Simulation summary

We ran PBEsol on r2SCAN+rVV10 geometries on perovskite BaTiO3 with 1 Na for Ba and 1 Nb for Ti in 8 formula units (one quasi-random cell, stress-free, space group R3m, pseudocubic axes a ≤ b ≤ c) (remark: not checked against measurements) and found that its average Born effective charge of Ba along the a axis is 2.77 e, its mean Born effective charge Z*$_{bb}$ of Ba is 2.77 e, its mean barium Born dynamical charge along c is 2.77 e, its average Born effective charge of Na along the a axis is 1.21 e, its mean Born effective charge Z*$_{bb}$ of Na is 1.21 e and its mean sodium Born dynamical charge along c is 1.21 e.